Calculated properties

Crystal; Symmetry; Method; Result
La4AuN2; Cmcm; r2SCAN; "plasma frequency 1.77 eV; rms Fermi velocity 2.13 ×10⁵ m/s; resistivity times mean free path 36.1 ×10⁻¹⁶ Ω m²; lowest plasma frequency 1.16 eV; highest plasma frequency 2.34 eV; resistivity times mean free path along best axis 20.7 ×10⁻¹⁶ Ω m²"
La₄GeSi₃; #8; r2SCAN; "plasma frequency 2.41 eV; rms Fermi velocity 3.03 ×10⁵ m/s; resistivity times mean free path 27.3 ×10⁻¹⁶ Ω m²; lowest plasma frequency 2.23 eV; highest plasma frequency 2.69 eV; resistivity times mean free path along best axis 23.3 ×10⁻¹⁶ Ω m²"
Ba4Cu; Pm-3m; r2SCAN; "plasma frequency 1.15 eV; rms Fermi velocity 2.72 ×10⁵ m/s; resistivity times mean free path 110 ×10⁻¹⁶ Ω m²"
Ba₄Se₃; #166; r2SCAN+rVV10; "plasma frequency 1.22 eV; rms Fermi velocity 3.08 ×10⁵ m/s; resistivity times mean free path 104 ×10⁻¹⁶ Ω m²; lowest plasma frequency 0.29 eV; highest plasma frequency 1.48 eV; resistivity times mean free path along best axis 71.0 ×10⁻¹⁶ Ω m²"